First-principles data

With PBE, we obtain for rhombohedral Al8AsBi4P3 in R3m, rhombohedral an energy of mixing from Al2AsBi and Al2PBi in the R3m structure of 1.128 meV/atom.